Calculated properties

Within HSE06, TaO (P4/nmm, No. 129) (using the VO cell parameters) is found to have a calculated band gap of 0.00 eV.
Within HSE06, BaPdLi2 (R-3m, No. 166) (using the BaPdAg2 cell parameters) is found to have a calculated band gap of 0.00 eV.
Ba6Se3TeS2 (C2/m, No. 12) (-3% biaxial strain in (001), no Poisson relaxation) was studied in B3LYP, where its calculated band gap equals 2.92 eV.
MgMoTeO6 (P312, No. 149) was studied in PBEsol+SOC, where its calculated band gap equals 1.30 eV.